Simulation summary

Lu3Ni8Al [P63/mmc] (r2SCAN structure) was studied in LAK, where its product ρλ of resistivity and mean free path (constant mean free path, along a) equals 25.3 ×10⁻¹⁶ Ω m², its product ρλ of resistivity and mean free path (constant mean free path, along c) equals 12.5 ×10⁻¹⁶ Ω m² and its product ρλ of resistivity and mean free path (constant mean free path, from the conductivity's mean over directions) equals 18.9 ×10⁻¹⁶ Ω m².